Ta11MoSi24(111) [C2, no. 5] / r2SCAN / surface energy: 2.1 J/m²
Mn2Pt5Ge [Pbam, no. 55] / r2SCAN / shear modulus: 71 GPa / Young's modulus: 192 GPa
Zr3Co [P-3m1, no. 164] / r2SCAN / density: 6.64 g/cm³ / energy above competing phases: 307 meV/atom / cohesive energy: 5.30 eV/atom / states at Fermi level: 0.83 per eV per atom [expt.: Zr3Co (PuBr3 (BRe3) type, Cmcm): density = 7.07 g/cm³]
Y3PdSi3(20-1) [C2/m, no. 12] / r2SCAN / adsorption energy of whole H2 in r2SCAN: -0.22 eV